Simulation summary

Mo thermal ALD process MoO2Cl2/O2/H2 on Mo(111), doses: 10 Pa for 2 s then 100 Pa for 10 s then 100 Pa for 10 s, with 5 s purges by a mean-field microkinetic model on RPBE//rev-vdW-DF2 (worse than guessing on published processes) (remark: this model missed its lab check; a real surface may go on oxidising; saturation is unsure, as dense layers rebuild the surface; no growth of Mo, with solid Mo4O11 favoured; that may be false, as this functional puts deposition too far uphill; the cycles swing, perhaps falsely, and their mean is taken) -> net Mo growth per cycle at 300 °C 0.00 atoms/nm²
thermal ALD of MoSi2 on Mo/Si-terminated tetragonal MoSi2(110) from Mo((CH3)3CN)2(N(CH3)2)2, then SiCl4, then H2, doses: 10 Pa for 2 s then 100 Pa for 10 s then 100 Pa for 10 s, with 5 s purges by a mean-field microkinetic model on rev-vdW-DF2 (worse than guessing on published processes) (remark: this model missed its lab check; growth from the precursor alone may be false; the model has no sink for the precursor's carbon, so any that stays limits growth; some by-products' volatility is assumed; saturation is unsure, as dense layers rebuild the surface; no growth of MoSi2, with solid Si3N4 favoured; that may be false, as this functional puts deposition too far uphill) -> net Mo growth per cycle at 100 °C 0.00 atoms/nm², net Si growth per cycle at 100 °C 0.00 atoms/nm², net Mo growth per cycle at 200 °C 0.00 atoms/nm², net Si growth per cycle at 200 °C 0.0079 atoms/nm², net Mo growth per cycle at 300 °C 0.016 atoms/nm², net Si growth per cycle at 300 °C 0.032 atoms/nm²